| compound | symmetry | theory | volume [Å³/atom] |
|---|---|---|---|
| Fe2Na2OS2 | I4/mmm | r²SCAN | 16.1 |
| Ru2Si2Sr | I4/mmm | r²SCAN | 18.3 |